First-principles data

Crystal; Space group; System; Method; Remark; Result
CoNiSi₂Ge₂; R3̄m, no. 166; -; PBE; -; volume 14.3 Å³/atom
MoAlB₃; Cm, no. 8; -; PBE; -; calculated band gap E_g 0.00 eV
Fe₂GaO₄; Imma, no. 74; ε_biax = +1% in the (100) plane; MACE-MPA-0 (machine-learned potential); -; volume 11.5 Å³/atom
ordered Si₀.₅Sn₀.₅; P6₃/mmc, no. 194; -; rSCAN; doubtful: it includes the strain energy of another functional's geometry; ΔH_f 0.51 eV atom⁻¹